At the PBEsol on HSE06 geometries level, the Y_Hf–F_O complex in baddeleyite-type HfO2 (net charge -1, electron spin 1/2, host O site with 3 bonds to Hf averaging 2.08 Å, symmetry close to C1) shows a combined contribution of all fluorine atoms to the net spin magnetisation of 0.01 electrons, a combined contribution of all hafnium atoms to the net spin magnetisation of 0.63 electrons, a combined contribution of all oxygen atoms to the net spin magnetisation of 0.36 electrons and a combined contribution of all yttrium atoms to the net spin magnetisation of 0.00 electrons. According to PBEsol on HSE06 geometries, F on O's site next to Ge on Zr's site in monoclinic ZrO2 (P21/c) (charge 0, spin 1/2, on the O site with 3 Zr at a mean 2.09 Å, about C1 symmetry) (remark: this charge is never the stable one) has a combined contribution of all fluorine atoms to the net spin magnetisation of 0.04 electrons, a combined contribution of all germanium atoms to the net spin magnetisation of 0.42 electrons, a combined contribution of all oxygen atoms to the net spin magnetisation of 0.47 electrons and a combined contribution of all zirconium atoms to the net spin magnetisation of 0.07 electrons. At the HSE06 hybrid DFT level, the Sr_Hf–F_O complex in ordered Hf0.5Zr0.5O2 (Pc, no. 7) (polar orthorhombic phase, alternating Hf/Zr (001) layers, charge state 0, S = 1/2, O site coordinated by 2 Hf and 1 Zr (average distance 2.11 Å), approximately C1 symmetry) (remark: this charge is never the stable one; the defect's images may have set the spin's place) shows a combined contribution of all fluorine atoms to the net spin magnetisation of 0.00 electrons, a combined contribution of all hafnium atoms to the net spin magnetisation of -0.03 electrons, a combined contribution of all oxygen atoms to the net spin magnetisation of 1.03 electrons, a combined contribution of all strontium atoms to the net spin magnetisation of 0.01 electrons and a combined contribution of all zirconium atoms to the net spin magnetisation of -0.01 electrons. According to PBEsol on HSE06 geometries, the P_Si–F_O complex in zircon-type ZrSiO4 (+1 charge state, S = 1/2, symmetry close to Cs) (remark: this charge is never the stable one) has a combined contribution of all fluorine atoms to the net spin magnetisation of 0.00 electrons, a combined contribution of all oxygen atoms to the net spin magnetisation of 0.47 electrons, a combined contribution of all phosphorus atoms to the net spin magnetisation of 0.46 electrons, a combined contribution of all silicon atoms to the net spin magnetisation of 0.02 electrons and a combined contribution of all zirconium atoms to the net spin magnetisation of 0.05 electrons. At the DD-PBE0 on HSE06 geometries level, the V_Mg–F_O complex in MgO (Fm-3m, no. 225) (defect charge +2, electron spin 3/2, point symmetry close to C_2v) (remark: HSE06, which gave the structure, may spread the hole too far) shows a combined contribution of all fluorine atoms to the net spin magnetisation of 0.00 electrons, a combined contribution of all magnesium atoms to the net spin magnetisation of -0.05 electrons and a combined contribution of all oxygen atoms to the net spin magnetisation of 3.05 electrons. According to r2SCAN on HSE06 geometries, the F_i–In_Ga complex in hexagonal GaN (spin-1/2 center with charge 0 and roughly C1 symmetry) (remark: this charge is never the stable one) has a combined contribution of all fluorine atoms to the net spin magnetisation of 0.07 electrons, a combined contribution of all gallium atoms to the net spin magnetisation of -0.01 electrons, a combined contribution of all indium atoms to the net spin magnetisation of 0.00 electrons and a combined contribution of all nitrogen atoms to the net spin magnetisation of 0.94 electrons. According to r2SCAN on HSE06 geometries, F on O's site next to N on O's site in Si2N2O (Cmc21) (charge +1, spin 1/2, about Cs symmetry) has a combined contribution of all fluorine atoms to the net spin magnetisation of 0.00 electrons, a combined contribution of all nitrogen atoms to the net spin magnetisation of 0.98 electrons, a combined contribution of all oxygen atoms to the net spin magnetisation of 0.01 electrons and a combined contribution of all silicon atoms to the net spin magnetisation of 0.00 electrons.